Simulation summary

* BaHfN2 (I-42d, No. 122): r2SCAN bulk over shear modulus 2.77, longitudinal sound speed 4.22 km/s, transverse sound speed 2.08 km/s, mean sound speed 2.34 km/s, Debye temperature 260 K, minimum lattice thermal conductivity 0.65 W/(m K)